crystal & space group & case & method & remark & result & observed \\
\hline
HfNb6Mo2 & C2/m, #12 & (100) face, 9.8 Å film & r2SCAN+SOC & - & electronic DOS in a window of about ±0.2 eV centered on the Fermi energy 1.105 states/eV per atom & - \\
zinc cyanamide & C2, #5 & calcium-on-zinc substitution, 1 in 8 & DFT-PBEsol & - & ΔE_sub -2.57 eV & - \\
Sr2In3Bi2 & C2/m, #12 & (100) face, 11.2 Å film & DFT-PBEsol & - & surface energy per unit area 0.45 J m⁻² & - \\
ZrCo5NiSi6 & Cmm2, #35 & - & DFT-PBEsol & - & cell volume per atom 11.8 Å³ per atom & - \\
In4GaAl3N8 & Pm & neutral Al interstitial, 32-atom cell, from the pure elements & DFT-HSE06 & doubtful: it includes the strain energy of another functional's geometry & defect formation energy 4.21 eV & - \\
SrMg9Y2 & R-3m, #166 & - & DFT (LDA) & - & electronic DOS in a window of about ±0.4 eV centered on the Fermi energy 0.864 states/eV per atom & - \\
Sn4S5 & I4/m & (001) surface, 11.1 Å film & DFT (LDA) & - & electronic DOS in a window of about ±0.2 eV centered on the Fermi energy 0.461 states/eV per atom & - \\
Hf2Ta3V2C7 & R3m, #160 & phosphorus-on-carbon substitution (site 3 of 7), 14.3% P & DFT-r2SCAN & - & cell length a 3.168 Å; c 55.84 Å; average bond length at the dopant site (6 nearest neighbors) 2.536 Å; atomic volume change ΔΩ/Ω0 6.309 % & - \\
layered lithium niobite & - & sodium-on-lithium substitution, 25% Na & GW (G0W0@HSE06) & doubtful & calculated maximum gap around the Fermi energy 2.595 eV & - \\
CdZn2S2Se & P63mc, #186 & (10-10) face, 10.3 Å film & DFT-PBEsol & - & calculated lowest direct band-gap energy E_dir 1.631 eV & - \\
RbFeSe2 & C2/c, #15 & neutral selenium vacancy, 32-atom cell & DFT-r2SCAN & - & M_tot per cell 0.000 Bohr magnetons; largest local magnetic moment (spin contribution) 3.450 Bohr magnetons & - \\
Mg4La2PtAg & Amm2 & (110) surface, 5.8 Å film & HSEsol & doubtful: it includes the strain energy of another functional's geometry & surface energy per unit area 1.13 J m⁻² & - \\
Sn3S4Se2 & R3, #146 & ultrathin sheet, 3 layers & MS-PBEl & doubtful & CBM depth below vacuum 4.80 eV & - \\
LaHfGe3 & P63/mmc, #194 & neutral helium interstitial, 30-atom cell, from the pure elements & PET-MAD-S 1.6 (machine-learned potential) & - & defect formation energy 2.41 eV & - \\
CsVMo2O8 & - & (10-10) film, about 15 Å thick & DFT-PBEsol & - & CBM depth below vacuum 4.26 eV & - \\
2H delafossite silver aluminate & - & vanadium-on-silver substitution, 1 in 8 & DFT-HSE06 & doubtful: the run may have ended in a false, metastable or unconverged electronic or spin state & calculated maximum gap around the Fermi energy 0.442 eV; calculated gap between the highest occupied and lowest unoccupied levels 0.442 eV; M_tot per cell 2 Bohr magnetons; largest local magnetic moment (spin contribution) 1.906 Bohr magnetons & undoped AgAlO2 (β, cristobalite type): band gap 2.83 eV \\